## YScAu2Ge2(11-20) surface in P3m1, film 4.4 angstroms in thickness
HSE06 hybrid DFT results
remark: doubtful: it includes the strain energy of another functional's geometry
surface energy per unit area: 1.23 J/m²